Computed values

We ran DFT-r2SCAN on ordered Hf0.5Ti0.5C(110) in P4/mmm (d_slab = 6.7 Å) (remark: doubtful: it includes the strain energy of another functional's geometry) and found that its E_surf is 1.77 J/m^2.

We ran revPBE+D3(BJ) on the (110) surface of InAlSb2 in I-42d (9.0 Å film) (remark: doubtful: it includes the strain energy of another functional's geometry) and found that its E_surf is 0.75 J/m^2.

We ran MACE-MPA-0 (machine-learned potential) on tetragonal HfO2(100) (d_slab = 3.6 Å) and found that its E_surf is 0.90 J/m^2.

We ran PET-MAD-S 1.6 (machine-learned potential) on the (010) surface of BAlN2 in Pmn21 (20.2 Å film) and found that its E_surf is 6.05 J/m^2.

When the (110) surface of FeRu in P4/mmm (9.1 Å film) is calculated with MACE-MPA-0 (machine-learned potential), the E_surf is 2.35 J/m^2.

We ran SevenNet-0 (machine-learned potential) on the (100) surface of TiGeSb in P4/nmm (9.2 Å film) and found that its E_surf is 0.96 J/m^2.

We ran DFT-PBE on YScInN3(11-20) in P3m1 (d_slab = 8.4 Å) and found that its E_surf is 1.97 J/m^2.

When the (001) surface of Ti2Ag in I4/mmm (6.0 Å film) is calculated with DFT-PBE, the E_surf is 2.73 J/m^2.